DFT results

## magnesium scandium hafnium nitride MgSc4HfN6 in C2/m
DFT (r2SCAN) results
theoretical band gap: 0.64 eV

## potassium magnesium phosphide KMg4P3 in Cmcm
hybrid DFT (HSE06) results
theoretical band gap: 2.42 eV

## Bi3NaO3SICl in P2_1/m
hybrid DFT (HSE06) results
theoretical band gap: 1.56 eV

## nitrous anhydride in P2_12_12_1
HSE06+D3 results
theoretical band gap: 2.88 eV